Computed values

compound  system  theory  remark  result
the 180° domain wall on (11-20) in wurtzite Al0.083In0.917N  the armchair inversion boundary, one random arrangement of 240 sites  LDA on r2SCAN+rVV10 geometries  not checked against measurements  domain wall formation energy (DWE) 262 mJ/m²; mean barrier for uniform one-step translation of the domain wall without kinks or nuclei 224 mJ/m²
the head-to-tail 90° domain wall on (011) in polar orthorhombic (Pca21) Hf0.5Zr0.5O2  a twin that exchanges b and c, by the operation (a,c,-b), cations ordered in planes that alternate along a  GGA-PBEsol  not checked against measurements  domain wall formation energy (DWE) 563.4 mJ/m²; energy barrier for collective wall migration by one step (O remains in its cation tetrahedron) 95.3 mJ/m²; polarization change across the domain wall, O staying in its cation tetrahedron 77.2 μC/cm2